formula, symmetry, system, method, remark, valence band maximum below the vacuum level [eV]
CdGeI3, P-31m, (10-11) face, r²SCAN+D4, -, 5.3
antifluorite Cl6K2Pt, -, (111) face, r²SCAN+rVV10, -, 7.0
DyS3Sc, Pnma, (121) face, r2SCAN, 4f levels left out, 6.2
IOSc, P4/nmm, (001) face, r²SCAN+D4, -, 6.1
AgBiSr, P63/mmc, (10-11) face, r²SCAN+rVV10, -, 2.9
NaCa4HO4, I4/m, (310) surface, r²SCAN+rVV10, -, 4.3
H6Ra2Ru, P-3m1, (0001) face, r²SCAN+rVV10, -, 2.0
AsCaNa, P4/nmm, (001) face, r²SCAN+rVV10, -, 3.5